Simulation summary

According to SevenNet-0 (machine-learned potential), monoclinic zinc tin trioxide(001) [#12] (12.0 Å thin film) has a specific surface energy of 0.55 J/m^2.